When the Va_U^× defect in trigonal U2N2Te (P-3m1, trigonal) (30-atom cell, chemical potentials of the pure elements) is calculated with DFT (PBEsol), the formation enthalpy is 3.2 eV.
When the Mg_Ni^× defect in rhombohedral Cu2NiMg4 (R-3m, rhombohedral) (28-atom cell, chemical potentials of the pure elements) is calculated with DFT (PBEsol), the formation enthalpy is 0.6 eV.
We ran r2SCAN meta-GGA on the Va_Sc^× defect (14-fold site) in cubic Sc4O (Pm-3m, cubic) (supercell of 35 atoms, under oxygen-rich conditions) and found that its formation enthalpy is 0.1 eV.
When the Va_Te^× defect (next to 1 Sn and 3 V) in rhombohedral SnCrV3Te8 (R3m, rhombohedral) (26-atom cell, chemical potentials of the pure elements) is calculated with DFT (PBEsol) (remark: doubtful: this method may have relaxed the cell to another structure than the given one), the formation enthalpy is 1.2 eV.
We ran DFT-LDA on a neutral F vacancy in CsHgAlF6 (P312) (27-atom cell, from the pure elements) (remark: doubtful: it includes the strain energy of another functional's geometry) and found that its formation enthalpy is 4.1 eV.
When the H_i^× defect in hexagonal Al2PtHf6 (P-62m, hexagonal) (27-atom cell, chemical potentials of the pure elements) is calculated with vdW-DF3-opt1 (remark: doubtful: it includes the strain energy of another functional's geometry), the formation enthalpy is -0.8 eV.
We ran MS-B86bl on a neutral C-on-N antisite (next to 4 Ta) in Ta3NbC2N2 (P3m1) (32-atom cell, from the pure elements) and found that its formation enthalpy is 1.3 eV.
When a neutral P vacancy (site 2 of 6) in In4GaAlP6 (P3m1) (48-atom cell, from the pure elements) is calculated with MS-B86bl (remark: doubtful: it includes the strain energy of another functional's geometry), the formation enthalpy is 2.3 eV.
When a neutral Cu-on-Al antisite in YCu3Al2 (P6/mmm) (36-atom cell, from the pure elements) is calculated with DFT-LDA (remark: doubtful: it includes the strain energy of another functional's geometry), the formation enthalpy is 0.8 eV.
We ran rMS-RPBEl on the Va_Cu^× defect (site 3 of 4) in orthorhombic Cu9NiPt2 (Cmmm, orthorhombic) (24-atom cell, chemical potentials of the pure elements) (remark: doubtful: it includes the strain energy of another functional's geometry) and found that its formation enthalpy is 1.5 eV.
We ran DFT (PBEsol) on the Va_Bi^× defect in a sheet of Bi2S2Se (35-atom cell, chemical potentials of the pure elements) and found that its formation enthalpy is 4.1 eV.
We ran MS0 on the H_i^× defect in triclinic CuCa2SrF8 (P-1, triclinic) (36-atom cell, chemical potentials of the pure elements) (remark: doubtful: it includes the strain energy of another functional's geometry) and found that its formation enthalpy is 0.9 eV.
When the Va_Sr^× defect (site 2 of 2) in orthorhombic CoTiSr4O8 (Cmmm, orthorhombic) (28-atom cell, chemical potentials of the pure elements) is calculated with SOGGA (remark: doubtful: it includes the strain energy of another functional's geometry), the formation enthalpy is 7.7 eV.
When the As_i^× defect in hexagonal Rh6SrSiAs3 (P-6m2, hexagonal) (33-atom cell, chemical potentials of the pure elements) is calculated with r2SCAN meta-GGA, the formation enthalpy is 4.5 eV.
When the Va_Ti^× defect in tetragonal Pd3Ti (I4/mmm, tetragonal) (supercell of 32 atoms, under palladium-rich conditions) is calculated with r2SCAN+SOC (remark: doubtful: it includes the strain energy of another functional's geometry), the formation enthalpy is 1.3 eV.
When a neutral O vacancy (site 1 of 2) in Sr2AlNbO6 (I4/m) (40-atom cell, from the pure elements) is calculated with DFT (PBEsol), the formation enthalpy is 6.5 eV.
When a neutral In vacancy in InAl2NP2 (Imm2) (30-atom cell, from the pure elements) is calculated with DFT-LDA (remark: doubtful: it includes the strain energy of another functional's geometry), the formation enthalpy is 4.4 eV.
When the Ge_Ti^× defect (site 1 of 2) in orthorhombic NbTi3Ge8 (C222, orthorhombic) (24-atom cell, chemical potentials of the pure elements) is calculated with PET-OMAD-S (machine-learned potential), the formation enthalpy is 3.9 eV.
We ran r2SCAN meta-GGA on the Cu_i^× defect in monoclinic Zn3Mg2S4Te (Cm, monoclinic) (30-atom cell, chemical potentials of the pure elements) and found that its formation enthalpy is 2.0 eV.
We ran rVV10 on the Va_Ge^× defect (site 1 of 3) in monoclinic Ge3Sb2Se2Te4 (Cm, monoclinic) (33-atom cell, chemical potentials of the pure elements) and found that its formation enthalpy is 0.8 eV.
When a neutral Si vacancy in ScCu2Si2 (I4/mmm) (25-atom cell, from the pure elements) is calculated with PET-OMat-S (machine-learned potential), the formation enthalpy is 1.7 eV.
We ran MACE-MPA-0 (machine-learned potential) on the Cu_i^× defect in monoclinic YLa5Sb6 (C2/m, monoclinic) (36-atom cell, chemical potentials of the pure elements) and found that its formation enthalpy is 0.1 eV.
When the Va_In^× defect (site 3 of 3) in orthorhombic In3Sc5N8 (Pmmm, orthorhombic) (32-atom cell, chemical potentials of the pure elements) is calculated with DFT (PBEsol) (remark: doubtful), the formation enthalpy is 4.5 eV.
When the In_Sc^× defect in hexagonal AlInSc (P-6m2, hexagonal) (36-atom cell, chemical potentials of the pure elements) is calculated with PET-OMat-S (machine-learned potential), the formation enthalpy is 1.8 eV.
When the Al_Ga^× defect (site 1 of 3) in tetragonal Al3Ga4ZnSr2 (P-4m2, tetragonal) (30-atom cell, chemical potentials of the pure elements) is calculated with optPBE-vdW (remark: doubtful: it includes the strain energy of another functional's geometry), the formation enthalpy is 0.2 eV.
When the Va_Al^× defect (5-fold site) in tetragonal Al3GaPt4Sr2 (P-4m2, tetragonal) (30-atom cell, chemical potentials of the pure elements) is calculated with DFT (PBEsol), the formation enthalpy is 2.3 eV.
We ran SCAN on the Va_Pd^× defect in trigonal Pd2IrMg6 (P-3m1, trigonal) (36-atom cell, chemical potentials of the pure elements) (remark: doubtful: it includes the strain energy of another functional's geometry) and found that its formation enthalpy is 2.3 eV.
When a neutral Pd vacancy (site 1 of 4) in Pd7Cu3 (C2/m) (30-atom cell, Pd-rich) is calculated with r2SCAN+D3(BJ), the formation enthalpy is 1.5 eV.
When the Ru_Ir^× defect (site 3 of 3) in monoclinic Ir3Ru (C2/m, monoclinic) (supercell of 32 atoms, under iridium-rich conditions) is calculated with r2SCAN+D3(BJ)-ATM+SOC (remark: doubtful: it includes the strain energy of another functional's geometry), the formation enthalpy is 0.2 eV.
We ran HSE06 hybrid DFT on the Va_C^× defect (next to 2 Ta and 4 Ti) in rhombohedral TaTi3C2 (R-3m, rhombohedral) (24-atom cell, chemical potentials of the pure elements) (remark: doubtful: it includes the strain energy of another functional's geometry) and found that its formation enthalpy is 3.0 eV.
We ran HSE06 hybrid DFT on a neutral In-on-Yb antisite in YbCu4In (F-43m) (24-atom cell, from the pure elements) (remark: doubtful: it includes the strain energy of another functional's geometry) and found that its formation enthalpy is 0.9 eV.
We ran MACE-MPA-0 (machine-learned potential) on the Nb_W^× defect in trigonal WNbTiN3 (P3m1, trigonal) (24-atom cell, chemical potentials of the pure elements) and found that its formation enthalpy is -1.1 eV.